Calculated properties

Within WC, Sn2Pb2S3Se [Pmmm] (remark: doubtful: it includes the strain energy of another functional's geometry) is found to have an E_mix (ref. Pb4S3Se and Sn4S3Se, both Pmmm) of 10.95 meV atom⁻¹.